DFT (PBEsol) run on ordered In₀.₅Al₀.₂₅Ga₀.₂₅S (Cm) finished: longitudinal speed of sound in a polycrystal = 3.967 km/s, transverse speed of sound in a polycrystal = 2.310 km/s, elastic Debye temperature = 268.0 K
DFT-LDA run on Heusler TiCu2In (Fm-3m) finished: density of states within about 0.2 eV of the Fermi level = 0.464 states/eV per atom, mean Fermi velocity = 4.551 10⁵ m/s
DFT (r2SCAN) run on Ta2W2Mo (I4mm) finished: lowest optical phonon at the zone centre (negative if imaginary) = 94.67 cm⁻¹
MACE-MPA-0 (machine-learned potential) run on TaSiSb (P4/nmm) finished: elastic constant C44 = 112.0 GPa, Poisson's ratio (Hill average) = 0.265, longitudinal speed of sound in a polycrystal = 5.565 km/s, transverse speed of sound in a polycrystal = 3.149 km/s, elastic Debye temperature = 395.7 K
HSE06+D3 run on Sr2TeBr2 (R-3m), +1.5% uniaxial strain along [0001] (remark: without LO-TO splitting) finished: highest zone-center phonon frequency = 160 cm-1
DFT (PBEsol) run on Na₃Ta₂BiO₉ (P3̄m1) finished: volume = 12.8 Å³/atom
DFT (PBEsol) run on Sn2Hg2ZnS5 (I-4m2) (remark: doubtful: the gap is so narrow that the bands may be crossed or inverted) finished: theoretical band gap = 0.12 eV
MACE-MPA-0 (machine-learned potential) run on MoNiGa (I4mm), keeping the TaNiGa lattice finished: lowest optical phonon at the zone centre (negative if imaginary) = 95.39 cm⁻¹
DFT (r2SCAN) run on Ba₂NbS₂Se₂ (I4/mmm) finished: phonon-limited resistivity at 300 K = 109.0 μΩ cm
HISS run on ordered W₀.₅Mo₀.₅Se₁.₅Te₀.₅ (P3m1) finished: theoretical smallest direct gap = 1.018 eV
PET-OMat-S+D3(BJ) (machine-learned potential) run on K₂ThBr₆ (P3̄1m) finished: formation energy = -2.03 eV/atom
hybrid DFT (HSE06) run on Ta₂WSnTe₈ (P3m1) (remark: doubtful: it includes the strain energy of another functional's geometry) finished: formation energy = -0.19 eV/atom
BEEF-vdW run on Cd₂HfSnO₆ (R3) finished: volume = 13.1 Å³/atom
GW (G₀W₀@PBE) run on CaHN (Pnma) finished: theoretical band gap = 3.66 eV
DFT (r2SCAN) run on ordered Ba₀.₅Ca₀.₅Mo₂O₄ (Amm2), +3.6% uniaxial deformation along [001], cell otherwise fixed finished: lowest optical phonon at the zone centre (negative if imaginary) = 82.85 cm⁻¹
DFT (PBEsol) run on Na2CuTaS4 (I-42m) (remark: without LO-TO splitting) finished: highest zone-center phonon frequency = 421 cm-1